{"formula": "the gas-phase dissociative ionization e⁻ + SiPh(OMe)3 → SiPh(OMe)2 + OCH3⁺ (rearranged) + 2 e⁻", "xc": "B2GP-PLYP-D3(BJ)//ωB97X-D3(BJ)", "remark": "not checked against measurements", "0 K thermochemical threshold energy [eV]": 12.42}
{"formula": "electron-impact fragmentation of SiFClBr2 gas into the cation SiClBr2⁺ and the atomic anion F⁻", "xc": "ωB97M-V//ωB97X-D3(BJ)", "remark": "not checked against measurements", "0 K thermochemical threshold energy [eV]": 10.76}
{"formula": "gas-phase dissociative ionization e⁻ + SiH3(dmae) → SiH2(dmae)⁺ + H + 2 e⁻", "case": "dmae: 2-dimethylaminoethoxo", "xc": "ωB97M-V//ωB97X-D3(BJ)", "remark": "not checked against measurements", "0 K thermochemical threshold energy [eV]": 8.19}
{"formula": "gas-phase dissociative electron attachment e⁻ + SiMeF → SiF⁻ + CH3", "xc": "CCSD(T)//ωB97X-D3(BJ)", "remark": "not checked against measurements", "0 K thermochemical threshold energy [eV]": 2.37}
{"formula": "gas-phase dissociative electron attachment e⁻ + Ge(SiMe3)Cl3 → Ge(SiMe3)Cl2 + Cl⁻", "xc": "r²SCAN-D4//ωB97X-D3(BJ)", "remark": "not checked against measurements", "0 K thermochemical threshold energy [eV]": 0.28}
{"formula": "the gas-phase dissociative electron attachment e⁻ + P(SiH3)2 → P(SiH3) + SiH3⁻", "xc": "ωB97M-V//ωB97X-D3(BJ)", "remark": "not checked against measurements", "0 K thermochemical threshold energy [eV]": 1.51}
{"formula": "GeH3⁻ formation through loss of neutral NCO in DEA to gaseous GeH3(NCO)", "xc": "ωB97M-V//ωB97X-D3(BJ)", "remark": "not checked against measurements", "0 K thermochemical threshold energy [eV]": 2.50}
{"formula": "the gas-phase dissociative electron attachment e⁻ + Ti(OEt)4 → Ti(OEt)3⁻ + OEt", "xc": "r²SCAN-D4//ωB97X-D3(BJ)", "remark": "not checked against measurements; a structure keeps a stray imaginary mode", "0 K thermochemical threshold energy [eV]": 4.05}